Q: What does PBEsol give for the (110) surface of HfTiC2 (P4/mmm) (6.7 Å film)?
A: The surface formation energy is 1.88 J/m².

Q: What does PBE give for Bi₂O₃(0001) surface (R3̄c) (slab thickness = 9.2 Å) (remark: doubtful: it includes the strain energy of another functional's geometry)?
A: The surface formation energy is 0.17 J/m².

Q: What does MACE-MPA-0 (machine-learned potential) give for the (110) surface of Ti3Co2NiSi3 (Amm2) (3.5 Å film)?
A: The surface formation energy is 2.29 J/m².

Task: estimate the PET-OMat-S (machine-learned potential) result for TaSiC₂(101̄0) surface (P6₃mc) (slab thickness = 11.1 Å).
Answer: surface formation energy 1.52 J/m²

Q: What does PBE give for the (001) surface of MnWO4 (P2/c) (10.0 Å film) (remark: doubtful: it includes the strain energy of another functional's geometry)?
A: The surface formation energy is 0.85 J/m².

Task: estimate the PBE result for FeB-type TiSi(001) surface (slab thickness = 12.3 Å) (remark: doubtful: it includes the strain energy of another functional's geometry).
Answer: surface formation energy 2.39 J/m²

Task: estimate the PBE result for PtNiAl₂(100) surface (P2₁) (slab thickness = 14.2 Å) (remark: doubtful: it includes the strain energy of another functional's geometry).
Answer: surface formation energy 1.52 J/m²

Q: What does PBE give for the (111) surface of α-AuTi3 (Pm-3m) (11.6 Å film)?
A: The surface formation energy is 1.78 J/m².

Task: estimate the PBE result for FeSbO₄(110) surface (I4₁md) (slab thickness = 4.7 Å).
Answer: surface formation energy 0.86 J/m²

Q: What does PBEsol give for Cr(111) surface (Im3̄m) (slab thickness = 8.9 Å)?
A: The surface formation energy is 3.83 J/m².
In the lab, Cr (bcc, Im-3m) shows a mean surface energy of 2.2 J/m².

Task: estimate the PBEsol result for the (100) facet of cuprostibite (Cu₂Sb) (slab thickness = 6.1 Å) (remark: doubtful: it includes the strain energy of another functional's geometry).
Answer: surface formation energy 1.05 J/m²

Q: What does PBEsol give for the (11-20) surface of InAl2P3 (P3m1) (5.9 Å film)?
A: The surface formation energy is 0.90 J/m².